We ran r2SCAN+SOC on Sc2TeS in #160 (remark: doubtful: the average over energy may be far from the value at the Fermi level itself, and can even change the other way) and found that its density of states within about 0.2 eV of the Fermi level is 0.224 states/eV per atom.

We ran rMS-RPBEl on NbTi2Si2 in #127 and found that its volume is 15.5 Å³ per atom.

When SnW2P in #99 is calculated with r2SCAN+rVV10, the volume is 16.4 Å³ per atom.

We ran DFT-r2SCAN on Rh3Cu6InSn2 in C2/m and found that its density of states within about 0.4 eV of the Fermi level is 0.358 states/eV per atom, its highest zone-centre vibration of the computed cell is 233.4 cm⁻¹ and its energy of mixing from RhCu2In and RhCu2Sn in the P4/mmm structure is -7.127 meV/atom.

We ran DFT-r2SCAN on AgTi in #51 (biaxially strained by +2.4% in the (010) plane, cell otherwise fixed) and found that its lowest optical phonon at the zone centre (negative if imaginary) is 80.21 cm⁻¹.

We ran DFT-HSE06 on rhombohedral Al4C3 in R-3m (+5.4% shear strain between [0001] and [11-20]) and found that its calculated smallest direct gap is 2.826 eV, its energy relative to the unstrained cell is 12.04 meV/atom and its shear stress is 6.238 GPa.

We ran DFT-PBEsol on InZnTiHf in #99 and found that its volume is 17.9 Å³ per atom.

We ran DFT-PBEsol on ZnRu3 in #123 and found that its volume is 13.4 Å³ per atom.

We ran DFT-PBEsol on InScSe2O6F2 in #6 and found that its lowest optical phonon at the zone centre (negative if imaginary) is 60.28 cm⁻¹, its mean electronic relative permittivity is 3.445 and its long-wavelength refractive index (mean over directions) is 1.856.

We ran PBEsol+SOC on manganese gallium nitride in #123 (remark: not the ground state) and found that its density of states within about 0.4 eV of the Fermi level is 0.933 states/eV per atom, its largest spin moment on one atom is 1.698 μB and its largest orbital moment on one atom, in size is 0.027 μB. Measurements on Mn3GaN (cubic, Pm-3m) find an ordered moment of 2.34 μB (for Mn, 4.2 K).

We ran DFT-r2SCAN on AgAlSe2 in P3m1 (on the lattice of AgAlS2) and found that its static dielectric constant is 12.8.

When Ga2In4P3As3 in #156 is calculated with rSCAN, the hole mass (harmonic mean over directions) is 0.102 m_e.

When GaAgSr in #44 is calculated with DFT-PBEsol, the phonon-limited resistivity at 300 K is 34.5 μΩ cm.

We ran PET-MAD-S 1.6 (machine-learned potential) on CuRb5SbAs in #160 (in the Cs5CuSbAs lattice) and found that its lowest optical phonon at the zone centre (negative if imaginary) is 19.62 cm⁻¹.

We ran DFT-PBEsol on W4Ti in #166 and found that its volume is 15.6 Å³ per atom.

When Pd2CaAs2P2 in #71 is calculated with optB86b-vdW, the density of states within about 0.4 eV of the Fermi level is 0.272 states/eV per atom.

When NiLa2P2 in #139 ((100)-plane biaxial strain: +3%) is calculated with DFT-PBEsol, the lowest optical phonon at the zone centre (negative if imaginary) is 58.20 cm⁻¹.

We ran DFT-r2SCAN on B5PAsSb3 in #160 ((10-10)-plane biaxial strain: +0.75%) and found that its volume is 16.1 Å³ per atom.

When K3PS3 in #160 is calculated with DFT-PBEsol, the calculated smallest direct gap is 2.599 eV.

We ran TPSSh on ZnPbSSe in #186 (under an applied pressure of 3 GPa) and found that its calculated smallest direct gap is 2.122 eV.

We ran HSE06+D3 on AuC4N3 in Ima2 and found that its calculated band gap is 3.95 eV.

When RbK3Cs4Te4 in #215 is calculated with MACE-MPA-0 (machine-learned potential), the transverse speed of sound in a polycrystal is 1.003 km/s and the elastic Debye temperature is 89.28 K.

We ran r2SCAN+D3(BJ) on aluminium thiophosphate in #16 and found that its formation energy is -0.74 eV per atom.

We ran DFT-r2SCAN on SrCaO2 in I41/amd and found that its lattice constant a is 5.000 Å, its lattice constant c is 9.926 Å, its density is 4.275 g/cm³, its mean distance to the nearest neighbour is 2.412 Å and its mean distance from Ca to its 6 nearest neighbours is 2.462 Å.

When Mo3SnS7Te in P3m1 is calculated with DFT (LDA), the formation energy is -0.69 eV per atom.

We ran DFT-PBEsol on In3ZnAsSe4 in #1 and found that its formation energy is -0.48 eV per atom.

When L12 Pt3Cr in #221 ((110)-plane biaxial strain: +0.75%) is calculated with DFT-r2SCAN, the lowest optical phonon at the zone centre (negative if imaginary) is 115.1 cm⁻¹.

When Cu3Ti in #221 is calculated with BEEF-vdW, the lowest optical phonon at the zone centre (negative if imaginary) is 125.0 cm⁻¹.

When Pd6NbMg in #123 is calculated with DFT-r2SCAN, the resistivity from phonons at 300 K (in the basal plane) is 12.52 μΩ cm, the resistivity from phonons at 300 K (along c) is 34.62 μΩ cm, the electron-phonon coupling constant λ is 0.186 and the electrons' mean free path at 300 K is 20.07 nm.

When strontium gallate in #4 is calculated with DFT-r2SCAN, the mean distance from the Ga site to its 4 nearest neighbours is 1.843 Å.

When InRh2Mg in #225 is calculated with PET-OMAD-S (machine-learned potential), the bulk modulus is 145 GPa.

When tin monophosphide in #12 is calculated with r2SCAN+rVV10, the formation energy is 0.01 eV per atom.